First-principles data

Q: What does TASK give for CaCoH6Na (space group #216)?
A: The theoretical smallest valence-to-conduction band gap at the same k-point is 2.734 eV.

Q: What does HSE06 give for Ag3Fe5NiPt (space group #25)?
A: The density of states within about 0.4 eV of the Fermi energy is 0.350 states/eV per atom, the electron spin polarization in an energy window around EF is -43.75 % and the maximum local spin moment is 3.341 μB.

Q: What does r2SCAN give for Al4CuMo8Nb2Pt (space group #8)?
A: The density of states within about 0.4 eV of the Fermi energy is 0.550 states/eV per atom and the alloy formation enthalpy from the Pm parent compounds NbMo4CuAl2 and NbMo4PtAl2 is -9.613 meV atom⁻¹.

Q: What does PET-OMat-S (machine-learned potential) give for a neutral palladium antisite on the zirconium site (PdZr) in AsPdZr (space group #157) (27-atom supercell, referenced to the pure elements)?
A: The formation energy is 1.45 eV.

Q: What does vdW-DF3-opt1 give for ordered Hg0.4Zn0.6S0.8Se0.2 (space group #119) (remark: doubtful: it includes the strain energy of another functional's geometry)?
A: The formation energy is -0.56 eV atom⁻¹.

Task: estimate the rev-vdW-DF2 result for hafnium tungstate (space group #12).
Answer: atomic volume 16.2 Å³ per atom

Task: estimate the PBEsol result for ytterbium trialuminide(311) surface (space group #221) (7.6 Å thick film).
Answer: density of states within about 0.2 eV of the Fermi energy 0.842 states/eV per atom

Task: estimate the vdW-DF2 result for a thin (010)-oriented layer of NiPt5 (about 12 Å thick, with palladium in place of the outermost platinum).
Answer: WF 5.45 eV